Simulation summary

Crystal	Symmetry	Case	Functional	Remark	Voronoi spin population of the atom [electrons]
diamond cubic Si	-	pair made of C at an interstitial site and a substitutional Au impurity, charge -2, spin 1/2, about Cs symmetry, nucleus: Si with 4 Si at 2.30 to 2.36 Å, 3.35 Å from the atom with the most spin, mean of 2 alike	PBEsol on HSE06 geometries	another electronic state than HSE06's	0.028
β-Si3N4	P63/m, #176	pair made of a N vacancy defect and C on the Si site, charge 0, spin 1/2, on the N site with 3 Si at a mean 1.73 Å, about Cs symmetry, nucleus: N with 1 C at 1.45 Å and 2 Si at 1.76 Å, 1.45 Å from the atom with the most spin	r²SCAN on HSE06 geometries	-	0.083
alpha-quartz SiO2	P3221	Mg on Si's site next to N on O's site, charge -1, spin 1, about C1 symmetry, nucleus: Si with 3 O at 1.60 Å and 1 N at 1.76 Å, 1.76 Å from the atom with the most spin	r²SCAN on HSE06 geometries	-	0.015
4H-SiC	P63mc	B on Si's site next to B on Si's site, 4H polytype, charge -1, spin 1/2, on the hexagonal site of Si and the hexagonal site of Si, about C1 symmetry, nucleus: C with 1 B at 1.79 Å and 3 Si at 1.88 to 1.89 Å, 2.72 Å from the atom with the most spin	r²SCAN on HSE06 geometries	-	0.079
HfO2	Pca21	vacancy of O, charge +1, spin 1/2, on the O site with 3 Hf at a mean 2.10 Å, about C1 symmetry, nucleus: Hf with 6 O at 2.10 to 2.20 Å, with the most spin	PBEsol on HSE06 geometries	the electron may be partly the host's own	0.238